- Cu (Fm-3m), solute Bi on the (111) surface, unreconstructed, with the A step (close-packed, with a square microfacet), on the vicinal (557) surface with terraces 12.4 Å wide, one Bi per 7.6 Å of step, with Bi in place of a step-edge Cu atom: PBEsol height above the unrelaxed step edge 0.40 Å, offset from the unrelaxed step edge towards the lower terrace 0.19 Å, shortest Bi-Cu distance 2.65 Å